Compound; Space group; System; Functional; Debye temperature from elastic constants [K]
Ba₄RuAu; C2/m; -; r2SCAN; 95.50
MgY₂; I4/mmm; cell parameters taken from MgLa₂; r2SCAN; 245.7
ZrCoNi; Cmcm; -; r2SCAN; 364.4
Rh₂Pt₇; Fmmm; -; PBEsol; 293.4
Na₂InAlS₄; I4̄; -; r2SCAN; 244.2
CaScAgTe₃; Cmcm; -; PBEsol; 164.8
Li2CdSiS2Te2; C2; -; r2SCAN; 232.6
IrPb; P6₃/mmc; -; r2SCAN; 216.2
Sr₂SiO₄; I4/mmm; -; BEEF-vdW; 552.1
Sc3In5; Cmmm; -; r2SCAN; 285.9
ThTeF2; Pmmn; -; r2SCAN; 274.6
MgGa₂Se₂S₂; C2; -; r2SCAN; 279.9
K₂CdGe; Cmcm; -; r2SCAN; 179.2
Nb₈Ni₃Ru; C2/m; -; r2SCAN; 300.6
FrAg₂CuTe₂; C2/m; cell parameters taken from FrAg₂CuSe₂; PBEsol; 126.9
In₅GaP₃As₃; Cm; -; MACE-MPA-0 (machine-learned potential); 255.9